{"compound": "β-ZrF4(100)", "system": "reaction Zr* + 4 F* + THF(g) → Zr vacancy + ZrF4(THF)(g) at a top Zr atom (originally bonded to 6 F), 1.54 nm² cell", "method": "r2SCAN+rVV10", "remark": "not checked against measurements", "net reaction energy per atom removed [eV]": 2.40}
{"compound": "solid MgF2", "space_group": "P42/mnm", "system": "etch reaction MgF2(s) + CO(g) → MgF2(CO)(g)", "method": "r2SCAN+rVV10", "net reaction energy per atom removed [eV]": 3.89}
{"compound": "fluorinated (-111) facet of m-ZrO2 carrying 18.0 F per square nanometre", "system": "reaction Zr* + 4 F* + 4 SiBr4(g) → Zr vacancy + ZrBr4(g) + 4 SiFBr3(g) at a top Zr atom (originally bonded to already come out onto the surface, 6.4 Å from its site, and has 6 F), in a rebuilt form of the surface, 1.33 nm² cell", "method": "r2SCAN+rVV10", "remark": "this method missed its lab check on which materials etch; the surface has many rebuilt forms, and lower ones may exist; the surface is metastable, as it has a lower form", "net reaction energy per atom removed [eV]": 1.03}
{"compound": "(0001) LaF3", "system": "reaction La* + 3 F* + 2 Sn(acac)2(g) → La vacancy + LaF(acac)2(g) + 2 SnF(acac)(g) at a top La atom (originally bonded to 9 F), 1.33 nm² cell", "method": "r2SCAN+rVV10", "remark": "this method missed its lab check on which materials etch", "net reaction energy per atom removed [eV]": 5.23}
{"compound": "(01-12) GaF3 at the fivefold site", "system": "reaction Ga* + 3 F* + PMe3(g) → Ga vacancy + GaF3(PMe3)(g) at a top Ga atom (originally bonded to 5 F), 2.01 nm² cell", "method": "ωB97M-V//r2SCAN+rVV10", "remark": "not checked against measurements", "net reaction energy per atom removed [eV]": 2.85}
{"compound": "α-AlF3(01-12) carrying one AlF3 adspecies", "system": "reaction Al* + 3 F* + HI(g) → AlF2I(g) + HF(g) at the added Al atom (originally bonded to 5 F), 1.92 nm² cell", "method": "HSE06-D3(BJ)//r2SCAN+rVV10", "remark": "r2SCAN+rVV10 missed its lab check on which materials etch", "net reaction energy per atom removed [eV]": 3.41}
{"compound": "solid InF3", "space_group": "R-3c", "system": "etch reaction InF3(s) + HI(g) → InF2I(g) + HF(g)", "method": "rev-vdW-DF2//r2SCAN+rVV10", "remark": "only r2SCAN+rVV10 has a lab check's verdict", "net reaction energy per atom removed [eV]": 1.92}
{"compound": "amorphous HfO2 surface with an F coverage of 6.7 nm⁻²", "system": "reaction Hf* + 4 F* + 2 SiH4(g) → Hf vacancy + HfH2F2(g) + 2 SiH3F(g) at a top Hf atom (originally bonded to 5 F and 1 O), 1.19 nm² cell", "method": "rev-vdW-DF2//r2SCAN+rVV10", "remark": "r2SCAN+rVV10 missed its lab check on which materials etch; one patch of a glass that a learned potential made; the surface is metastable, as it has a lower form", "net reaction energy per atom removed [eV]": 5.58}
{"compound": "solid MgCl2", "space_group": "R-3m", "system": "etch reaction MgCl2(s) + HI(g) → MgClI(g) + HCl(g)", "method": "RPBE//r2SCAN+rVV10", "remark": "only r2SCAN+rVV10 has a lab check's verdict", "net reaction energy per atom removed [eV]": 1.46}
{"compound": "solid HfF4", "space_group": "C2/c", "system": "etch reaction HfF4(s) + 4 HCl(g) → HfCl4(g) + 4 HF(g)", "method": "r2SCAN+rVV10", "net reaction energy per atom removed [eV]": 3.49}
{"compound": "non-crystalline AlOF", "system": "reaction Al* + 3 F* + 2 SiCl4(g) → Al vacancy + AlFCl2(g) + 2 SiFCl3(g) at a top Al atom (originally bonded to 4 F and 2 O), in a rebuilt form of the surface, 1.39 nm² cell", "method": "HSE06-D3(BJ)//r2SCAN+rVV10", "remark": "r2SCAN+rVV10 missed its lab check on which materials etch; one site of one small amorphous model", "net reaction energy per atom removed [eV]": 4.72}
{"compound": "SrF2(111)", "system": "reaction Sr* + 2 F* + 2 SiH4(g) → Sr vacancy + SrH2(g) + 2 SiH3F(g) at a top Sr atom (originally bonded to 7 F), 1.29 nm² cell", "method": "r2SCAN+rVV10", "remark": "this method missed its lab check on which materials etch", "net reaction energy per atom removed [eV]": 9.14}
{"compound": "fluorinated ZnO(10-10) in the wurtzite structure, 11.9×10¹⁴ F/cm²", "system": "reaction Zn* + 2 F* + SiI4(g) → Zn vacancy + ZnFI(g) + SiFI3(g) at a top Zn atom (originally bonded to 4 F and 1 O), 1.34 nm² cell", "method": "ωB97M-V//r2SCAN+rVV10", "remark": "r2SCAN+rVV10 missed its lab check on which materials etch; the surface is metastable, as it has a lower form", "net reaction energy per atom removed [eV]": 1.14}
{"compound": "solid NiCl2", "space_group": "R-3m", "system": "etch reaction NiCl2(s) + NH3(g) → NiCl(NH2)(g) + HCl(g)", "method": "rev-vdW-DF2//r2SCAN+rVV10", "remark": "only r2SCAN+rVV10 has a lab check's verdict", "net reaction energy per atom removed [eV]": 2.92}
{"compound": "solid LaCl3", "space_group": "P63/m", "system": "etch reaction LaCl3(s) + Hacac(g) → LaCl2(acac)(g) + HCl(g)", "method": "RPBE//r2SCAN+rVV10", "remark": "only r2SCAN+rVV10 has a lab check's verdict", "net reaction energy per atom removed [eV]": 1.04}
{"compound": "fluorinated α-Al2O3(0001) with 10.2 F/nm²", "system": "reaction Al* + 3 F* + 2 CH3OH(g) → Al vacancy + AlF(OCH3)2(g) + 2 HF(g) at a top Al atom (originally bonded to 3 F and 3 O), in a rebuilt form of the surface, 1.37 nm² cell", "method": "RPBE//r2SCAN+rVV10", "remark": "r2SCAN+rVV10 missed its lab check on which materials etch; the starting site has a lower form; the surface has many rebuilt forms, and lower ones may exist", "net reaction energy per atom removed [eV]": 3.92}
{"compound": "bare bixbyite In2O3(111) surface", "system": "reaction In* + 3 HCl(g) + en(g) → In vacancy holding 3 H + InCl3(en)(g) (en = ethylenediamine) at a top In atom (originally bonded to 5 O), 1.78 nm² cell", "method": "RPBE//r2SCAN+rVV10", "remark": "not checked against measurements; the last uptake includes an O atom's return to its site", "net reaction energy per atom removed [eV]": -2.72}
{"compound": "(110) ZnF2", "system": "reaction Zn* + 2 F* + H2(g) → Zn vacancy + ZnHF(g) + HF(g) at a top Zn atom (originally bonded to 5 F), 1.65 nm² cell", "method": "ωB97M-V//r2SCAN+rVV10", "remark": "r2SCAN+rVV10 missed its lab check on which materials etch", "net reaction energy per atom removed [eV]": 4.03}
{"compound": "solid ScF3", "space_group": "Pm-3m", "system": "etch reaction ScF3(s) + HCl(g) → ScF2Cl(g) + HF(g)", "method": "HSE06-D3(BJ)//r2SCAN+rVV10", "remark": "only r2SCAN+rVV10 has a lab check's verdict", "net reaction energy per atom removed [eV]": 3.75}
{"compound": "solid HfF4", "space_group": "C2/c", "system": "etch reaction HfF4(s) + 2 HBr(g) → HfF2Br2(g) + 2 HF(g)", "method": "rev-vdW-DF2//r2SCAN+rVV10", "remark": "only r2SCAN+rVV10 has a lab check's verdict", "net reaction energy per atom removed [eV]": 2.42}
{"compound": "(100) LiF", "system": "reaction Li* + F* + SiI4(g) → Li vacancy + LiI(g) + SiFI3(g) at a top Li atom (originally bonded to 5 F), 1.18 nm² cell", "method": "ωB97M-V//r2SCAN+rVV10", "remark": "r2SCAN+rVV10 missed its lab check on which materials etch", "net reaction energy per atom removed [eV]": 2.98}
{"compound": "pristine MgO(100) surface", "system": "reaction Mg* + 2 HCl(g) + PMe3(g) → Mg vacancy holding 2 H + MgCl2(PMe3)(g) at a top Mg atom (originally bonded to 5 O), 1.41 nm² cell", "method": "ωB97M-V//r2SCAN+rVV10", "remark": "not checked against measurements", "net reaction energy per atom removed [eV]": -0.01}
{"compound": "clean β-Ga2O3(010)", "system": "reaction Ga* + 3 Hacnac(g) → Ga vacancy holding 3 H + Ga(acnac)3(g) (acnac = 4-iminopent-2-en-2-olate) at a top Ga atom (originally bonded to 3 O), 1.37 nm² cell", "method": "rev-vdW-DF2//r2SCAN+rVV10", "remark": "r2SCAN+rVV10 missed its lab check on which materials etch; the surface is metastable, as it has a lower form", "net reaction energy per atom removed [eV]": -3.12}
{"compound": "solid SnF4", "space_group": "I4/mmm", "system": "etch reaction SnF4(s) + H2(g) → SnHF3(g) + HF(g)", "method": "rev-vdW-DF2//r2SCAN+rVV10", "remark": "only r2SCAN+rVV10 has a lab check's verdict", "net reaction energy per atom removed [eV]": 1.54}